Calculations on Ba$_2$LaFeO$_6$ (space group #225) (in the unit cell of Ba$_2$ScFeO$_6$) with SevenNet-0 (machine-learned potential) (remark: without LO-TO splitting) yield a highest-frequency Γ mode without LO–TO splitting of 834 cm-1.